At the hybrid DFT (HSE06) level, CNGS (calcium niobium gallium silicate) shows a magnetic moment per atom of 0.00 Bohr magnetons per atom.
According to DFT (r2SCAN), MnFe3Ni6 in P21/m has a bulk modulus B of 191 GPa.
At the DFT (r2SCAN) level, LaMgAg in P-62m shows a volume of 26.3 Å^3/atom.
At the DFT (r2SCAN) level, Ta2VIr in No. 225 shows a formation energy per atom of -0.43 eV per atom.